Calculated properties

Compound	Symmetry	Functional	net magnetization [μB per atom]
CsPb5F11	Cm	r2SCAN	0.00
ScAlO3 (scandium aluminate)	P6_3/mmc	r2SCAN	0.00
NbCu2P2	P-3m1	r2SCAN	0.00
CsCl-type cesium hydride	Pm-3m	r2SCAN	0.00
Tl2O (thallium(I) oxide)	R-3m	HSE06+D3	0.00
AcPt	Cmcm	PBE	0.00
NaLaSiSe4	P2_12_12_1	r2SCAN+rVV10	0.00
MgRh6As4	P-6m2	r2SCAN	0.00